shorted metal-ferroelectric-metal structure of Pca2_1 Hf0.5Zr0.5O2(001) with W(110) as top and bottom electrodes, 8 cation planes thick, ordered alloy, bcc W strained to fit the film, abrupt single-domain model, polarization counted from cubic fluorite, with 1 O added for each outermost cation at its top interface, polarized away from the top interface, at the interface that the polarization points away from by r2SCAN+rVV10 (remark: not checked against measurements) -> areal density of contacts from the film's Zr to the electrode's W 11.4 per nm², shortest length of contacts from the film's Zr to the electrode's W 3.22 Å, mean length of contacts from the film's Zr to the electrode's W 3.58 Å
Li+Sc co-substituted rocksalt ZnO (cation-site fractions: 25% Li, 25% Sc), zero external stress, random alloy modelled by one Zn24Li12Sc12O48 SQS by r2SCAN+rVV10 -> effective coordination number of Zn 5.8, mean bond length of Zn 2.122 Å, effective coordination number of Sc 5.8, mean bond length of Sc 2.101 Å, effective coordination number of Li 5.6, mean bond length of Li 2.157 Å
gaseous GaCl, name: gallium monochloride by B2GP-PLYP-D3(BJ)//ωB97X-D3(BJ) (remark: not checked against measurements) -> adiabatic ionization energy 9.84 eV, adiabatic electron affinity 0.16 eV, anion vertical detachment energy 0.27 eV
c-elemental silicon, substitutional indium dopant (In_Si), charge 0, spin 1/2, about Cs symmetry, nucleus: Si with 4 Si at 2.35 to 2.36 Å, 3.72 Å from the atom with the most spin by DD-PBE0 on HSE06 geometries (remark: the cell is far too small for this state; the isotropic part lacks core polarization) -> isotropic ²⁹Si hyperfine coupling a -4.03 MHz, axial ²⁹Si hyperfine coupling b (A∥ = a + 2b) -3.49 MHz
AlHCl2(ads) on NiAl(110) with Al/Ni termination by r2SCAN+rVV10//rev-vdW-DF2 (remark: the same calculation in rev-vdW-DF2 missed its lab check) -> adsorption energy (negative if bound) -2.25 eV, formation energy (against Al(s), HCl(g) and H2(g)) -3.92 eV
ligand exchange reaction [Cr(H2O)6]³⁺ + C3H3N2⁻ → [Cr(C3H4N2)(OH)(H2O)4]²⁺ + H2O in water, ligand, in any protonation state: pyrazole by ωB97M-V/SMD//B3LYP-D4 with 12 explicit outer waters (remark: this method missed its lab check; the method's mean absolute error on like measurements is 1.8 log units) -> log10 of the binding constant at 25 °C 15.6, standard Gibbs energy of reaction at 25 °C -88.9 kJ/mol
gas-phase reaction ZrH4 + H2S → ZrH3(SH) + H2 by transition-state theory on PBE0-D3(BJ) (remark: not checked against measurements; the reactants first form a complex; the barrier from the reactants' complex may be much higher; at the collision or kT/h limit) -> log10 of the rate per molecule in s⁻¹ under 100 Pa of the co-reactant (200 °C) 6.9, log10 of the rate per molecule in s⁻¹ under 100 Pa of the co-reactant (300 °C) 6.8, log10 of the rate per molecule in s⁻¹ under 100 Pa of the co-reactant (400 °C) 6.8
amorphous HfO2 surface bearing 6.7 OH groups per nm², HfCl4 adsorbed on a full inhibitor layer of 2,2,6,6-tetramethyl-3,5-heptanedione (enol) (bound by Hthd + OH* → C11H19O2* + H2O; 1.7 per nm²), 1.19 nm² periodic slab model by transition-state theory on optB88-vdW//r2SCAN+rVV10 (remark: not checked against measurements; one patch of a glass that a learned potential made; with estimated vibrations) -> log10 of the rate constant of molecular desorption in s⁻¹ (150 °C) 10.8, log10 of the rate constant of molecular desorption in s⁻¹ (250 °C) 11.9, log10 of the rate constant of molecular desorption in s⁻¹ (350 °C) 12.6
low-cristobalite SiO2 (101) facet carrying trimethylsilyloxy groups at 2.4/nm² and OH at 2.4/nm², F atom (bonded to Si of the surface) of reacted NF3 (split into CH3F2N (with CH3 from the slab, with no bond to the surface) and F (on Si)), 0.61 nm⁻² coverage by r2SCAN on r2SCAN+rVV10 geometries (remark: one of several forms of this termination; other products may be lower) -> Bader charge of F (ground state) -0.86 e, Bader charge of F (with the core hole, counting its charge) -0.02 e, adsorbate's gain of Bader electrons with the core hole (which overstates the charge transfer) 0.16
4-monolayer WSe2 film in the AbA/BcB/CaC/AbA configuration, stacking listed bottom to top, anions in uppercase by rev-vdW-DF2 (remark: not checked against measurements) -> spacing between the facing atomic planes of layers 1 and 2 (from the bottom) 3.183 Å, spacing between the facing atomic planes of layers 2 and 3 (from the bottom) 3.183 Å, spacing between the facing atomic planes of layers 3 and 4 (from the bottom) 3.183 Å
N_O in a-In2O3, at an O site with original In–O bond lengths of 2.06, 2.13, 2.21 and 2.44 Å by HSE06 (relaxed in HSE06) (remark: a learned potential made the glass; not checked against measurements, and a related check on crystals missed; one site in one model) -> effective correlation energy U -0.65 eV
dissociation of adsorbed MoO2Br2 into MoO2Br* and Br* on Si-terminated Mo3Si(110) by harmonic transition-state theory on r2SCAN+rVV10//rev-vdW-DF2 (remark: the same calculation in rev-vdW-DF2 missed its lab check on barriers; it probably has a faster way to split) -> log10 of the forward rate constant in s⁻¹ (200 °C) 7.2, log10 of the forward rate constant in s⁻¹ (300 °C) 8.3, log10 of the forward rate constant in s⁻¹ (400 °C) 9.0, log10 of the backward rate constant in s⁻¹ (300 °C, per site at unit coverages) 8.3, log10 of the reaction probability per collision from the gas (300 °C) 0.0
beta-trisilicon tetranitride, lithium in an interstitial position (Li_i), defect charge +1, conc. 1E20 cm-3, temp. 300 K, relaxation-time approx., w/o free-carrier scattering by HSE06 (partly with r2SCAN force constants) + T-matrix and Boltzmann transport (remark: the same calculation in r2SCAN missed its lab check on dopants that give free carriers; the defect's scattering is probably a little low; this method makes the pure crystal's conductivity far too high; rough, as an atom is too loosely held to be harmonic) -> phonon frequency (below which 50% of the heat is carried) 4.7 THz, phonon mean free path (below which 50% of the heat is carried) 250 nm
cobalt disilicide (Fm-3m, No. 225), vacancy-mediated migration of tungsten, Co-site substitutional–vacancy pair, vacancy also on the Co site by optB86b-vdW on r2SCAN geometries (remark: the same calculation in r2SCAN missed its lab check; an upper bound; a lower path may be missing) -> activation energy of diffusion at a fixed vacancy concentration 1.49 eV
rock-salt MgO with 1 Sr for Mg in 16 formula units, stress-free, space group Im-3m by r2SCAN+rVV10 (remark: not checked against measurements) -> effective coordination number of Sr 6, largest displacement of Sr from its ideal site 0.00 Å, largest displacement of O from its ideal site 0.17 Å
interstitial H near SiO2 on the (0001) and (000-1) faces of 4H-SiC, 2.4 Å into the 4H-SiC from interface 2, the C face, (000-1), of 4H-SiC against SiO2, bonded to 1 C + 1 Si at charge +1, bonded to 1 C at charge -1 by DFT (r2SCAN) (remark: one site in one model; shallow levels aren't counted) -> stable charge with the Fermi level at the VBM of 4H-SiC 0.00 e, stable charge with the Fermi level at the CBM of 4H-SiC -1 e
HI* + O* → OH* + I* on Co(0001) by harmonic transition-state theory on r2SCAN+rVV10//rev-vdW-DF2 (remark: the same calculation in rev-vdW-DF2 missed its lab check on barriers; no saddle, as the path falls straight to the products) -> log10 of the forward rate constant in s⁻¹ (200 °C, per site at unit coverages) 13.0, log10 of the forward rate constant in s⁻¹ (300 °C, per site at unit coverages) 13.1, log10 of the forward rate constant in s⁻¹ (400 °C, per site at unit coverages) 13.1, log10 of the backward rate constant in s⁻¹ (300 °C, per site at unit coverages) -4.5
exchange reaction RuF5(g) + AlH(CH3)2(g) → RuHF4(g) + Al(CH3)2F(g) by PW6B95-D3(BJ)//ωB97X-D3(BJ) (remark: not checked against measurements) -> reaction enthalpy at 298 K -282.2 kJ/mol
La,F-codoped polar orthorhombic HfO2 (Pca2₁) with La on 12.5% of cation sites and F on 6.25% of anion sites, cell relaxed to zero stress, single Hf28La4O60F4 SQS, all units switched together through Pbcm, oxygen penetrating the cation planes by HSE06 on r2SCAN+rVV10 geometries -> calculated band gap (at the transition state) 5.50 eV
amorphous indium gallium zinc oxide with an atomic ratio of In:Ga:Zn = 1:2:1, O atom (bonded to 2 In and 1 Ga; 3.65 Å from the defect) at interstitial H (charge -1; as H on metal; nearest metals Ga at 1.7 Å, In at 2.1 Å, In at 2.4 Å, Zn at 2.8 Å and In at 3.0 Å) by DFT (r2SCAN) (remark: such values missed their lab check; a learned potential made the glass; usually not the lowest form at this charge; includes a lasting rearrangement of the glass) -> quadrupole coupling C_Q of ¹⁷O 4.73 MHz, field-gradient asymmetry η 0.57
H-decorated •Si≡Si_3 center in the near-interface region of a SiO2/Si(001) stack, in the silicon, 0.8 Å away from interface 2 by DFT (r2SCAN) (remark: one site in one model; a lower structure may be missing; the same calculation in HSE06 missed its lab check) -> binding energy (positive if bound) relative to a free H atom (charge 0 before and after) 3.42 eV, binding energy (positive if bound) relative to a free H atom (Fermi level at the VBM of Si) 3.42 eV, binding energy (positive if bound) relative to a free H atom (Fermi level at mid-gap of Si) 3.42 eV, binding energy (positive if bound) relative to a free H atom (Fermi level at the CBM of Si) 3.24 eV
clean (010)-oriented β-Ga2O3 slab, reaction Ga* + H(Me2amd)(g) → Ga(Me2amd)* + H* (on O) (Me2amd = N,N'-dimethylacetamidinate) at a top Ga atom (originally bonded to 3 O), in-plane supercell area: 1.37 nm2 by HSE06-D3(BJ)//r2SCAN+rVV10 (remark: not checked against measurements; the surface is metastable, as it has a lower form) -> reaction energy of the ligand's uptake -3.71 eV
a 6-atom Cu cluster on monolayer h-BN, lowest form found, unreacted with the surface by HSE06+D3(BJ)//r2SCAN+rVV10 (remark: the same calculation in r2SCAN+rVV10 missed its lab check) -> binding energy per atom against isolated adatoms (positive if bound) 1.63 eV, binding energy per atom against free atoms (positive if bound) 1.87 eV, energy to split into adsorbed clusters of 4 and 2 atoms 2.10 eV
the gas-phase reaction SeH(NEt2) → Se + HNEt2 by ωB97M-V//PBE0-D3(BJ) (remark: not checked against measurements) -> reaction enthalpy at 298 K 116.7 kJ/mol, Gibbs energy of reaction at 298 K and 1 bar 77 kJ/mol, Gibbs energy of reaction at 500 K and 1 bar 51 kJ/mol, Gibbs energy of reaction at 700 K and 1 bar 24 kJ/mol
ordered In0.75Al0.25As (P-43m, No. 215), germanium-for-indium substitution (Ge_In), ordered phase of the alloy by DD-RSH-CAM + a hydrogenic model with r2SCAN's band mass (remark: spin-orbit coupling matters here, and is left out; this method missed its lab check) -> transition level above valence band (+1/0) 1.15 eV, transition level below conduction band (+1/0) 0.00 eV
gaseous MeCp⁺, triplet, cation of: methylcyclopentadienyl radical by ωB97M-V//ωB97X-D3(BJ) (remark: the singlet is spin-contaminated, so the true gap may differ much; a ground state's spin is unsure) -> electronic energy of the singlet relative to the triplet -0.04 eV
free-standing Hf0.5Zr0.5O2 slab (parent phase: monoclinic P21/c, orientation: (-111), cation layers: 5), ordering: alternating Hf/Zr planes, biaxial strain: -3%, adsorbates: none by one-shot HSE06 on r2SCAN+rVV10 orbitals and geometries (remark: not checked against measurements; the k-mesh can miss a band edge) -> ionisation energy (face with the higher vacuum level) 7.89 eV, ionisation energy (face with the lower vacuum level) 7.81 eV, electron affinity (face with the higher vacuum level) 2.57 eV, electron affinity (face with the lower vacuum level) 2.48 eV, calculated band gap (counting any surface states) 5.32 eV
clean (-111)-oriented monoclinic ZrO2 surface, surface O atom (bonded to 3 Zr, and to Mo of the adsorbate; 1.2 Å below the adsorbate-free surface's top heavy atom) beside the adsorbed product of the step MoO2Cl2 → MoO2Cl* + Cl*, 0.75 nm⁻² coverage by r2SCAN on r2SCAN+rVV10 geometries (remark: the product may have lower forms) -> Bader charge of O (ground state) -1.31 e, Bader charge of O (with the core hole, counting its charge) -0.83 e
the gas-phase reaction [GaI]2 → 2 GaI by ωB97M(2)//PBE0-D3(BJ) -> dissociation enthalpy at 298 K 63.9 kJ/mol
amorphous InGaZnO4 of low density (5.53 g/cm³), O atom (bonded to 3 In and 1 Ga; 3.52 Å from the defect) at interstitial H (charge -1; as H on metal; nearest metals Ga at 1.6 Å, Zn at 2.0 Å, Ga at 2.6 Å, Zn at 3.1 Å and In at 3.2 Å) by DFT (r2SCAN) (remark: not checked against measurements; a learned potential made the glass; usually not the lowest form at this charge; without the cell's charged background, about 0.2 eV higher per unit of positive charge; with the core hole its sign may differ) -> initial-state O 1s binding-energy shift (relative to its element's mean in the defect-free film) -0.01 eV, initial-state O 1s binding-energy shift (relative to the same atom without the defect) -0.01 eV
amorphous Si36O75H6 cell representing SiO2 with one OH per six silicon atoms, reaction Si-O + H2 → Si-H + H-O of one molecule with one Si-O bond, arithmetic mean across 3 typical bonds by r2SCAN+rVV10 (remark: this method missed its lab check on reaction energies; the glass is a bond-switching model) -> reaction energy (from the free gas and the empty glass, negative if favourable) 1.38 eV
the gas-phase reaction Sn(dmamp)2 + NH3 → Sn(NH2)(dmamp) + Hdmamp, dmamp: 1-dimethylamino-2-methyl-2-propoxo by ωB97M-V//PBE0-D3(BJ) (remark: not checked against measurements) -> reaction enthalpy at 298 K 85.2 kJ/mol, Gibbs energy of reaction at 298 K and 1 bar 67 kJ/mol, Gibbs energy of reaction at 500 K and 1 bar 54 kJ/mol, Gibbs energy of reaction at 700 K and 1 bar 39 kJ/mol